CuBeP in F-43m by HSEsol → net magnetic moment μ 0.00 μB/atom
CaMg₇Si₈As₁₆ in P1 by r²SCAN → net magnetic moment μ 0.00 μB/atom
Ba5BeTa24O66 in C2 by r²SCAN → net magnetic moment μ 0.00 μB/atom
LaBi₂O₄I in P4/mmm by r2SCAN+rVV10 → net magnetic moment μ 0.00 μB/atom
W₂GaB₂ in Pmmn by r²SCAN → net magnetic moment μ 0.00 μB/atom
SrCuSbS₃ in Pmn2₁ by r2SCAN+rVV10 → net magnetic moment μ 0.00 μB/atom
CsLa₃Al₂Si₂Te₂ in R-3m by r2SCAN+rVV10 → net magnetic moment μ 0.00 μB/atom
Cs₂CuAlCl₆ in C2/c by HSE06 → net magnetic moment μ 0.00 μB/atom